Computed values

RPBE//rev-vdW-DF2 run on BOC(CH₃)(CHC(CH₃)(O))_ad → acac_ad + B_ad on ruthenium (101̄1), acac: acetylacetonate (remark: the barrier may be too low, as DFT didn't follow the whole path) finished: energy barrier for the surface reaction from the adsorbed initial state = 1.10 eV